Simulation summary

Calculations on the step Al(N(CH3)3)* → Al* + N(CH3)3* on the (110) face of NiAl, Al/Ni-terminated with RPBE//rev-vdW-DF2 (remark: this method puts whole depositions too far uphill) yield a reaction energy E_rxn, non-interacting separate adsorbates of 0.64 eV.

Calculations on the bond scission of adsorbed MoO(OH)Cl2 that gives MoO2Cl2* and H* on molybdenum (111) with rev-vdW-DF2 (remark: this method puts whole depositions too far uphill) yield a reaction energy E_rxn, non-interacting separate adsorbates of -0.54 eV.

Calculations on SiI3OCH3* → SiI2OCH3* + I* on the Si-terminated TaSi2(10-12) surface with r2SCAN+rVV10//rev-vdW-DF2 (remark: not checked against measurements; the surface itself rearranges) yield a reaction energy E_rxn, non-interacting separate adsorbates of -1.80 eV.

With optB88-vdW//rev-vdW-DF2, we obtain for the bond scission of adsorbed BH2F that gives BH2* and F* on tungsten (110) (remark: not checked against measurements) a reaction energy E_rxn, non-interacting separate adsorbates of -0.22 eV.

With rev-vdW-DF2, we obtain for *CH3C(CH)O → *CH3CCH + *O on the Ni/Si-terminated NiSi(111) facet (remark: not checked against measurements) a reaction energy E_rxn, non-interacting separate adsorbates of -0.78 eV.

With r2SCAN+rVV10//rev-vdW-DF2, we obtain for CNH* dissociation into NH* and C* on the Al-terminated Al3Ti(110) surface (remark: not checked against measurements) a reaction energy E_rxn, non-interacting separate adsorbates of -0.95 eV.

Calculations on the reaction [C5H7O2]* + Ru(tmm)(CO)3 → [C5H7O2]Ru(tmm)(CO)2* + CO (Ru(tmm)(CO)3 = tricarbonyl(trimethylenemethane)ruthenium) at a full inhibitor layer of acetylacetone (enol) (bound by Hacac → C5H7O2* + H*; 2.6 per nm²) on clean TiSi2(001) with the C54 structure (1.57 nm² periodic slab model) with optB88-vdW//r2SCAN+rVV10 (remark: not checked against measurements; the slab has a lower form) yield a ΔE_rxn (separated reactants → separated products) of 1.71 eV.

With r2SCAN+rVV10, we obtain for the reaction GeH3* → GeH* + H2(g) (elimination from an adsorbed fragment; the group's H leaves with one of its own H atoms) at two bonded surface atoms (Si-GeH3 and Si-H) on otherwise hydrogen-covered silicon (110) surface (1.25 nm² simulation cell) (remark: not checked against measurements; the surface rearranged as it relaxed) a reaction energy with products at infinite separation of 1.39 eV, an energy change of reaction up to the adsorbed products of 1.30 eV and a desorption energy of the volatile product of 0.09 eV.